| Crystal | Symmetry | Case | Functional | Remark | Energy of formation [eV] |
|---|---|---|---|---|---|
| TaCoAl$_5$ | P4/mmm, #123 | neutral Ta antisite on the Al site (12-fold site), 28-atom cell, from the pure elements | HSE | doubtful: it includes the strain energy of another functional's geometry | -0.36 |
| LuSb2O4Cl | P4/mmm | neutral Sb-on-Lu antisite, 32-atom cell, from the pure elements | WC | doubtful: it includes the strain energy of another functional's geometry | 7.23 |
| Ca2InGaN2 | P4mm | neutral Ga-on-N antisite (next to 1 Ga), 24-atom cell, from the pure elements | r2SCAN+SOC | doubtful: it includes the strain energy of another functional's geometry | 4.34 |
| Mg$_{14}$NiSn | P-6m2, #187 | neutral Mg-site vacancy (next to 10 Mg and 2 Sn), 32-atom cell, from the pure elements | DFT-LDA | doubtful: it includes the strain energy of another functional's geometry | 0.96 |